{"compound": "otherwise hydrogen-saturated 2×1 silicon (001) surface", "system": "band of the Si-Cl stretch of Cl bonded to Si (mixed with the motion of the slab's own bonds; one mode per cell) at the reacting site after the step BCl3(g) → BCl2* + Cl* (at the two atoms of one dimer (bare Si and bare Si)), supercell cross-section 2.4 nm²", "method": "r2SCAN+rVV10", "remark": "the product may have lower forms", "average bond length for the stretching mode [Å]": 2.082, "longitudinal interatomic force constant (Cartesian IFC) of the bond [eV/Å²]": 13.2}
{"compound": "RuAl", "space_group": "Pm-3m", "system": "iron substitutional on ruthenium, chemical-potential range limited by precipitation of the pure elements or by vacancies forming spontaneously, without other compounds as competing phases", "method": "DFT (r2SCAN)", "remark": "not checked against measurements", "dissolution energy of Fe from bulk Fe (Ru-rich) [eV]": 0.43, "dissolution energy of Fe from bulk Fe (Al-rich) [eV]": -0.99}
{"compound": "reaction Hf(HN(CH3)2)(N(CH3)2)2(NH)* → Hf(N(CH3)2)2(NH)* + HN(CH3)2* on Hf/N-terminated HfN(100)", "method": "RPBE//rev-vdW-DF2", "remark": "this method puts whole depositions too far uphill; the program warned about an electronic state", "reaction energy at infinite separation of the adsorbed species [eV]": 0.18}
{"compound": "amorphous InGaZnO4 with an unpassivated surface", "system": "etch step (*Cl)(*O)2ZnCl → the surface without it + ZnCl2(g) (ZnCl2 leaving; once the site has reacted with 2 HCl), 1.16 nm^2 surface supercell", "method": "HSE06-D3(BJ)//r2SCAN+rVV10", "remark": "not checked against measurements; one patch of a glass that a learned potential made; other bonds change too; the products lie above the transition state; the saddle covers only part of the step", "maximum energy climb along the path through desorption, from any state to a later one [eV]": 2.18}
{"compound": "an N dangling bond (backed by two Si) near the interface of Si3N4 on the polar faces of Al0.25Ga0.75N", "system": "1.8 Å into the amorphous Si3N4 from interface 2, the N face, (000-1), of Al0.25Ga0.75N against Si3N4, total charge 0, reaction: among the atoms of N• + H2, a step that breaks N-H and N-H and forms N-Si, N-H and Si-H", "method": "RPBE + transition-state theory with a kT/h prefactor", "remark": "one path at one site in one model; a more direct path may be much lower; the products have a lower arrangement; not checked against measurements", "log10(k_reverse [s⁻¹]) at 125 °C, incl. ZPE": 9.6, "log10(k_reverse [s⁻¹]) at 400 °C, incl. ZPE": 11.2}
{"compound": "Ru(PF2)2(PF3)* dissociation into Ru(PF2)2* and PF3* on Ru(0001)", "method": "harmonic transition-state theory on r2SCAN+rVV10//rev-vdW-DF2", "remark": "the same calculation in rev-vdW-DF2 missed its lab check on barriers", "log10(k_rev/s⁻¹) at 300 °C, per site at unit coverages": 9.3}
{"compound": "bare W(110)", "system": "reaction Hf(MeCp)2Me(OMe) → C14H19HfO* + H* (by C-H scission; Hf(MeCp)2Me(OMe) = methoxo(methyl)bis(methylcyclopentadienyl)hafnium) at a full inhibitor layer of trimethoxy(propyl)silane (bound by Si(nPr)(OMe)3 → SiC5H13O2* + CH2O* + ½ H2; 2.0 per nm²), 1.48 nm² cell, gas at 10 Pa", "method": "transition-state theory on r2SCAN+rVV10", "remark": "not checked against measurements; a product has no bond to the surface, and might desorb; the reference layer relaxed to a lower form; with estimated vibrations", "log10(k_−1/s⁻¹) for the reverse step at 250 °C": 3.9}
{"compound": "zinc-blende GaAs", "space_group": "F-43m", "system": "As on Ga's site, net spin 1 μB at charge +1 and 0 μB at charge 0", "method": "HISS", "remark": "this level is far from its measurements", "mass-weighted displacement ΔQ between charge states +1 and 0 [amu^½ Å]": 1.58, "maximum atomic displacement between charge states +1 and 0 [Å]": 0.07}